BaNdZn3GaO7 [P63mc] was studied in r2SCAN, where its bulk over shear modulus equals 3.33, its longitudinal sound speed equals 5.44 km/s, its transverse sound speed equals 2.52 km/s, its mean sound speed equals 2.84 km/s, its Debye temperature equals 347 K and its minimum lattice thermal conductivity equals 0.98 W/(m K).
Within r2SCAN, MgZn3Sb3 [R-3] is found to have a resistivity times mean free path along worst axis of 47.5 ×10⁻¹⁶ Ω m².